First-principles data

## Fe3Sn (space group Pm-3m), (111) surface, 4.3 Å film
PBEsol+SOC results
mean density of states in a window of roughly ±0.2 eV centred on E_F: 1.109 states/eV per atom
highest spin moment of any atom: 2.437 μ_B
maximum absolute local orbital moment: 0.082 μ_B

## Ti2Te (space group I4/mmm), (100) surface, 8.7 Å film
DFT (r2SCAN) results
mean density of states in a window of roughly ±0.2 eV centred on E_F: 0.910 states/eV per atom

## TiNbWAl(1 1 0) slab (space group P4mm, No. 99), slab thickness = 4.6 Å
DFT (PBEsol) results
mean density of states in a window of roughly ±0.2 eV centred on E_F: 1.227 states/eV per atom

## CaPd2NiGa4 (space group R-3m), (10-10) surface, 4.8 Å film
DFT (PBEsol) results
mean density of states in a window of roughly ±0.2 eV centred on E_F: 0.524 states/eV per atom

## Mg3PdZn, (110) film, about 9 Å thick (on the ordered crystal's own axes), with Cd for the outermost Mg
DFT (r2SCAN) results
mean density of states in a window of roughly ±0.2 eV centred on E_F: 0.419 states/eV per atom

## LaAuN(1 0 0) slab (space group P4/nmm, No. 129), slab thickness = 7.3 Å
DFT (r2SCAN) results
mean density of states in a window of roughly ±0.2 eV centred on E_F: 0.216 states/eV per atom

## Sc₄Au₃In(112̄0) slab (space group R3̄m, No. 166), slab thickness = 4.8 Å
hybrid DFT (HSE06) results
mean density of states in a window of roughly ±0.2 eV centred on E_F: 0.759 states/eV per atom

## ThBrCl (space group P21/m)
DFT-LDA results
remark: doubtful
mean density of states in a window of roughly ±0.2 eV centred on E_F: 0.476 states/eV per atom

## RuIr₃(112̄0) slab (space group R3̄m, No. 166), slab thickness = 6.7 Å
TM results
mean density of states in a window of roughly ±0.2 eV centred on E_F: 1.449 states/eV per atom

## HfTi₃Si₄(0 1 0) slab (space group Pmc2₁, No. 26), slab thickness = 10.1 Å
hybrid DFT (HSE06) results
mean density of states in a window of roughly ±0.2 eV centred on E_F: 0.439 states/eV per atom

## LaRuGe(1 0 0) slab (space group P4/nmm, No. 129), slab thickness = 17.2 Å
HISS results
mean density of states in a window of roughly ±0.2 eV centred on E_F: 0.534 states/eV per atom

## In2Sn5 (space group Immm), (100) surface, 6.7 Å film
DFT (PBEsol) results
remark: doubtful
mean density of states in a window of roughly ±0.2 eV centred on E_F: 0.468 states/eV per atom

## Fe₂Pd₃Ni(1 0 0) slab (space group C2/m, No. 12), slab thickness = 15.8 Å
DFT (r2SCAN) results
mean density of states in a window of roughly ±0.2 eV centred on E_F: 0.659 states/eV per atom
spin polarization around the Fermi energy: -61.26 %
highest spin moment of any atom: 3.520 μ_B

## NiCuS₄ (space group C2/c, No. 15), isolated sheet, 2 layers thick
rVV10 results
remark: doubtful: the average over energy may be far from the value at the Fermi level itself, and can even change the other way
mean density of states in a window of roughly ±0.2 eV centred on E_F: 0.632 states/eV per atom

## BaRh₂In(101̄0) slab (space group P6₃/mmc, No. 194), slab thickness = 12.0 Å
DFT (PBEsol) results
mean density of states in a window of roughly ±0.2 eV centred on E_F: 0.704 states/eV per atom

## Mg₄LaIr₂(1 0 0) slab (space group P4₂/mnm, No. 136), slab thickness = 12.6 Å
DFT (PBEsol) results
mean density of states in a window of roughly ±0.2 eV centred on E_F: 0.471 states/eV per atom